Formula	Space group	Method	Result
V6O5F19	P1	r2SCAN+U+rVV10 shifted to the HSE06 gap	real part of the refractive index at 589 nm with the electric field 46° off the b axis 1.74; refractive index along c* at a wavelength of 589 nm 1.89; refractive index at 589 nm for light polarized at 43° to a 1.95
alpha-V2Mn2O7	-	r2SCAN+U shifted to the HSE06 gap	real part of the refractive index at 589 nm with the electric field 52° off the b axis 2.37; index of refraction at 589 nm for light polarized 33° from the c-axis 2.62; refractive index at 589 nm for light polarized at 38° to a 2.72
corundum-type Nb2Mg4O9	-	r2SCAN shifted to the HSE06 gap	ordinary refractive index at 589 nm 2.03; refractive index along the c axis at 589 nm 1.95
YbBr2	Pbca	r2SCAN+rVV10 shifted to the HSE06 gap	a-axis refractive index at 589 nm 1.97; refractive index along the b axis at 589 nm 1.97; refractive index along the c axis at 589 nm 1.99
Ba2GeSb4S10	P4_2/mbc	r2SCAN+rVV10 shifted to the HSE06 gap	ordinary refractive index at 589 nm 2.96; refractive index along the c axis at 589 nm 3.13
KAgSO4	P63	r2SCAN shifted to the HSE06 gap	ordinary refractive index at 589 nm 1.62; refractive index along the c axis at 589 nm 1.61
CrCaO4	Cmcm	r2SCAN shifted to the HSE06 gap	a-axis refractive index at 589 nm 2.10; refractive index along the b axis at 589 nm 2.20; refractive index along the c axis at 589 nm 2.09
WO5P	P2_12_12_1	r2SCAN+U shifted to the HSE06 gap	a-axis refractive index at 589 nm 2.94; refractive index along the b axis at 589 nm 2.75; refractive index along the c axis at 589 nm 2.13
C10H14N3O8P	P-1	r2SCAN+rVV10 shifted to the HSE06 gap	refractive index at 589 nm for light polarized at 19° to a 1.57; index of refraction at 589 nm for light polarized 48° from the c-axis 2.06; real part of the refractive index at 589 nm with the electric field 37° off the b axis 2.19
C15H12N4	P-1	r2SCAN+rVV10 shifted to the HSE06 gap	refractive index at 589 nm nearly parallel to a* 1.53; index of refraction at 589 nm for light polarized 6° from the c-axis 1.85; refractive index along the b axis at 589 nm 2.09
NbFeSr4O8	Cmmm	r2SCAN+U shifted to the HSE06 gap	a-axis refractive index at 589 nm 2.07; refractive index along the b axis at 589 nm 2.10; refractive index along the c axis at 589 nm 2.07
C16H24CoN2O14S2	P-1	r2SCAN+rVV10 shifted to the HSE06 gap	refractive index at 589 nm for light polarized at 18° to a 1.53; real part of the refractive index at 589 nm with the electric field 56° off the b axis 1.81; real part of the refractive index at 589 nm with the electric field 37° off the b axis 2.29